DFT results

RhAl intermetallic (space group Pm-3m, #221), freestanding (110) thin film (t = 1.05 nm), 5-atomic-layer-thick film; RPBE on rescaled r²SCAN geometries (remark: this method missed its lab check on elements' work functions); work function: 4.72 eV
atomic Cl adlayer on Al/Ni-terminated NiAl(110), A = 0.94 nm²; rev-vdW-DF2 (remark: lies above a mixture of thinner and denser layers in rev-vdW-DF2); surface work function at 3.2 adsorbates/nm²: 4.98 eV; adsorbate Bader charge, averaged over the adlayer, at 3.2 adsorbates/nm²: -0.70 e; surface work function at 4.3 adsorbates/nm²: 5.01 eV; adsorbate Bader charge, averaged over the adlayer, at 4.3 adsorbates/nm²: -0.72 e; surface work function at 5.3 adsorbates/nm²: 5.09 eV; adsorbate Bader charge, averaged over the adlayer, at 5.3 adsorbates/nm²: -0.72 e
layer of adsorbed NH2 on Ni/Si-terminated NiSi(010) (lattice parameters b < a < c), A = 1.16 nm²; rev-vdW-DF2; surface work function at 0.9 adsorbates/nm²: 4.49 eV; adsorbate Bader charge, averaged over the adlayer, at 0.9 adsorbates/nm²: -0.75 e; surface work function at 3.5 adsorbates/nm²: 3.61 eV; adsorbate Bader charge, averaged over the adlayer, at 3.5 adsorbates/nm²: -0.77 e; surface work function at 5.2 adsorbates/nm²: 3.27 eV; adsorbate Bader charge, averaged over the adlayer, at 5.2 adsorbates/nm²: -0.77 e
CH3CH(CH3)O* adlayer on C49-TiSi2(021) (Si termination, a < c < b), A = 1.36 nm²; rev-vdW-DF2 (remark: a forced packing, past saturation; lies above a mixture of thinner and denser layers in rev-vdW-DF2); surface work function at 6.6 adsorbates/nm²: 3.26 eV; adsorbate Bader charge, averaged over the adlayer, at 6.6 adsorbates/nm²: -0.84 e